We ran DFT (r2SCAN) on the Mn2CoAs3 (10-10) surface (space group P-3m1) and found that its work function is 4.96 eV.